{"compound": "Cu2O(100) with 5.6 bridging OH per nm² (a model of copper's native oxide)", "system": "reaction EtOH → OEt* + H* (by O-H scission; EtOH = ethanol), 1.43 nm² cell, gas at 10 Pa", "method": "transition-state theory on optB88-vdW//r²SCAN+rVV10", "remark": "r2SCAN+rVV10 missed its lab check on sticking probabilities; the product can fall back, so it assumes a further step that takes 1 s; with estimated vibrations", "base-10 logarithm of the per-site net rate in s⁻¹ at 150 °C, assuming no competing reactions": -4.2, "base-10 logarithm of the per-site net rate in s⁻¹ at 250 °C, assuming no competing reactions": -6.0, "base-10 logarithm of the per-site net rate in s⁻¹ at 350 °C, assuming no competing reactions": -7.3, "base-10 logarithm of the per-site net rate in s⁻¹ at 450 °C, assuming no competing reactions": -8.2}
{"compound": "wurtzite CoO(0001) with 5.7 bridging OH per nm² (a model of cobalt's native oxide)", "system": "reaction HfCl4 → HfCl3* + Cl* at a full inhibitor layer of butanethiol (bound by BuSH + OH* → C4H9S* + H2O; 5.7 per nm²), less one molecule per cell,, 1.40 nm² cell, gas at 10 Pa", "method": "transition-state theory on HSE06-D3(BJ)//r²SCAN+rVV10", "remark": "not checked against measurements; from a constrained structure, not a true saddle; in the adsorbed product the ligand only bridges to the surface; other bonds change too; the top may be a constrained point on the way into the layer; with estimated vibrations", "base-10 logarithm of the per-site net rate in s⁻¹ at 150 °C, assuming no competing reactions": -7.5, "base-10 logarithm of the per-site net rate in s⁻¹ at 250 °C, assuming no competing reactions": -5.9, "base-10 logarithm of the per-site net rate in s⁻¹ at 350 °C, assuming no competing reactions": -5.0}
{"compound": "a-SiO2 (4.1 OH/nm²)", "system": "reaction [C3H8Si]H* + RuO4 → [C3H8Si]ORuO2(OH)* at a full inhibitor layer of (dimethylamino)trimethylsilane (bound by SiMe3(NMe2) + H* → SiC3H9* + C2H7N; 2.8 per nm²), less one molecule per cell,, at a gas pressure of 10 Pa, in a 1.45 nm² simulation cell", "method": "transition-state theory on r²SCAN+rVV10", "remark": "not checked against measurements; one patch of a glass that a learned potential made; the slab has a lower form; with estimated vibrations", "base-10 logarithm of the per-site net rate in s⁻¹ at 150 °C, assuming no competing reactions": -9.5, "base-10 logarithm of the per-site net rate in s⁻¹ at 250 °C, assuming no competing reactions": -7.7, "base-10 logarithm of the per-site net rate in s⁻¹ at 350 °C, assuming no competing reactions": -6.7}
{"compound": "bare W(110)", "system": "reaction SiMe(NMe2)3 → C7H20N3Si* + H* (by C-H scission; SiMe(NMe2)3 = tris(dimethylamino)(methyl)silane), 1.13 nm² cell, gas at 10 Pa", "method": "transition-state theory on r²SCAN+rVV10", "remark": "this method missed its lab check on sticking probabilities; a lower path may exist; assumes that the H is carried off; with estimated vibrations", "base-10 logarithm of the per-site net rate in s⁻¹ at 150 °C, assuming no competing reactions": 4.3, "base-10 logarithm of the per-site net rate in s⁻¹ at 250 °C, assuming no competing reactions": 4.2, "base-10 logarithm of the per-site net rate in s⁻¹ at 350 °C, assuming no competing reactions": 4.2, "base-10 logarithm of the per-site net rate in s⁻¹ at 450 °C, assuming no competing reactions": 4.2}
{"compound": "TiN(100) (clean surface)", "system": "reaction Ru(EtCp)(dmpd) → Ru(EtCp)* + dmpd* (Ru(EtCp)(dmpd) = (2,4-dimethylpentadienyl)(ethylcyclopentadienyl)ruthenium) at a full inhibitor layer of butanal (bound by butanal → C4H7O* + ½ H2; 5.6 per nm²), at a gas pressure of 10 Pa, in a 1.78 nm² simulation cell", "method": "transition-state theory on optB88-vdW//r²SCAN+rVV10", "remark": "not checked against measurements; a surface atom is drawn up, over an unknown barrier; from a constrained structure, not a true saddle; the final products' energy is unknown; the inhibitors move aside, over an unknown barrier; with estimated vibrations", "base-10 logarithm of the per-site net rate in s⁻¹ at 150 °C, assuming no competing reactions": -81.5, "base-10 logarithm of the per-site net rate in s⁻¹ at 250 °C, assuming no competing reactions": -66.2, "base-10 logarithm of the per-site net rate in s⁻¹ at 350 °C, assuming no competing reactions": -55.8}
{"compound": "monoclinic ZrO2(-111), hydroxylated (4.5 bridging OH per nm²)", "system": "reaction [C4H10O3P]H* + HfCl4 → [C4H10O3P]HfCl3* + HCl at a full inhibitor layer of butylphosphonic acid (bound by BuPO3H2 + OH* → PC4H10O3* + H2O; 4.5 per nm²), less one molecule per cell,, at a gas pressure of 10 Pa, in a 1.33 nm² simulation cell", "method": "transition-state theory on r²SCAN+rVV10", "remark": "not checked against measurements; a chelated product may be lower; an unconfirmed saddle; the reference layer relaxed to a lower form; with estimated vibrations", "base-10 logarithm of the per-site net rate in s⁻¹ at 150 °C, assuming no competing reactions": -1.5, "base-10 logarithm of the per-site net rate in s⁻¹ at 250 °C, assuming no competing reactions": -1.3, "base-10 logarithm of the per-site net rate in s⁻¹ at 350 °C, assuming no competing reactions": -1.1}
{"compound": "bare Cu(111)", "system": "reaction SiH2I2 → SiH2I* + I* at a full inhibitor layer of aniline (bound by aniline → C6H6N* + ½ H2; 5.4 per nm²), 1.48 nm² cell, gas at 10 Pa", "method": "transition-state theory on optB88-vdW//r²SCAN+rVV10", "remark": "not checked against measurements; from a constrained structure, not a true saddle; the final products' energy is unknown; with estimated vibrations", "base-10 logarithm of the per-site net rate in s⁻¹ at 250 °C, assuming no competing reactions": -29.0, "base-10 logarithm of the per-site net rate in s⁻¹ at 400 °C, assuming no competing reactions": -22.3, "base-10 logarithm of the per-site net rate in s⁻¹ at 550 °C, assuming no competing reactions": -18.0}
{"compound": "H-terminated Si0.5Ge0.5(100)-(2×1) (one H per dimer atom)", "system": "reaction Si2H6 → SiH2(SiH3)* + H* (opening one of the surface's Si-Ge bonds), at a gas pressure of 10 Pa, in a 1.22 nm² simulation cell", "method": "transition-state theory on r²SCAN+rVV10", "remark": "this method missed its lab check on sticking probabilities; one random arrangement of the alloy; with estimated vibrations", "base-10 logarithm of the per-site net rate in s⁻¹ at 150 °C, assuming no competing reactions": -19.3, "base-10 logarithm of the per-site net rate in s⁻¹ at 250 °C, assuming no competing reactions": -15.3, "base-10 logarithm of the per-site net rate in s⁻¹ at 350 °C, assuming no competing reactions": -12.6, "base-10 logarithm of the per-site net rate in s⁻¹ at 450 °C, assuming no competing reactions": -10.6}